Compound; Space group; Functional; Extinction coefficient k of the film at 365 nm; Film refractive index at 365 nm
tungstic oxide (WO3); No. 129; r²SCAN with the gap of HSE06, with independent particles; 0.51; 2.65
Ti2WPd; No. 123; r²SCAN, with independent particles; 2.73; 2.97
Ca3AgZn; P21/m; r²SCAN, with independent particles; 1.57; 0.81
Pr2RhAu; No. 11; r²SCAN, with independent particles; 2.89; 1.97
NdCu4Hg; No. 216; r²SCAN, with independent particles; 2.59; 1.78
Mg2Ga; No. 190; r²SCAN, with independent particles; 3.97; 1.00
Y2AlGe3; No. 62; r²SCAN, with independent particles; 2.91; 2.95
tungsten digermanide (WGe2); No. 139; r²SCAN, with independent particles; 3.80; 3.70
coloradoite (mercuric telluride); -; r²SCAN+rVV10, with independent particles; 1.36; 2.64
SrZnSb2; No. 129; r²SCAN+rVV10, with independent particles; 2.70; 2.99
alpha-manganese molybdate; -; r²SCAN with the gap of HSE06, with independent particles; 0.08; 2.58
SrNi4O8; R-3m; r²SCAN+U with the gap of HSE06, with independent particles; 0.79; 3.32
Sc3Se4; No. 65; r²SCAN, with independent particles; 1.20; 2.62
Y5Al2Te2; No. 64; r²SCAN, with independent particles; 1.50; 2.42
Sc3ZrO; No. 8; r²SCAN, with independent particles; 2.11; 1.76
Pd6Cu7; No. 194; r²SCAN, with independent particles; 3.03; 2.01
Sc2Pt3Si2; No. 55; r²SCAN, with independent particles; 2.32; 3.11
Cu2GeTe2S; No. 44; r²SCAN+rVV10, with independent particles; 1.44; 3.09
MnNi7; No. 225; r²SCAN, with independent particles; 3.05; 1.80
Mg2Zn17; R-3m; r²SCAN, with independent particles; 4.07; 0.95
Hf3AlO; No. 63; r²SCAN, with independent particles; 2.30; 2.51
Tb2RuPt; P4/mmm; r²SCAN, with independent particles; 2.20; 2.39
Er5Al; No. 12; r²SCAN+rVV10, with independent particles; 2.80; 1.88
perovskite SrIrO3; No. 62; r²SCAN, with independent particles; 1.15; 1.68